{"compound": "zinc-blende SiGe", "method": "LDA", "formation energy [eV per atom]": 0.02}
{"compound": "Ge5SiN8", "space_group": "#166", "method": "PBE+D3(BJ)", "remark": "doubtful: it includes the strain energy of another functional's geometry", "formation energy [eV per atom]": -0.23}
{"compound": "LiGaSSe", "space_group": "#156", "method": "PBE+D3(BJ)", "formation energy [eV per atom]": -0.70}
{"compound": "SrCaZr2O6", "space_group": "#225", "method": "r2SCAN", "formation energy [eV per atom]": -3.47}
{"compound": "VPtSe4", "space_group": "#12", "method": "PBE+D3(BJ)", "formation energy [eV per atom]": -0.44}
{"compound": "LaPd2Al3", "space_group": "#191", "method": "r2SCAN", "formation energy [eV per atom]": -0.88}
{"compound": "Hf2Ti2AlN5", "space_group": "#44", "method": "MACE-MPA-0 (machine-learned potential)", "formation energy [eV per atom]": -1.60}
{"compound": "ScGaSb2", "space_group": "#156", "method": "LDA", "formation energy [eV per atom]": -0.19}